DFT results

Within HSE06, cubic Rh<sub>6</sub>Mg<sub>2</sub>C(111) surface (space group Fm-3m) (4.5 Å film) is found to have a calculated bandgap energy of 0.0 eV.

Ru<sub>Zn</sub> (site 2 of 2) in 4H-zinc sulphide (1 in 16) was studied in PBEsol, where its calculated E<sub>gap</sub> (HOMO-LUMO) equals 0.000 eV.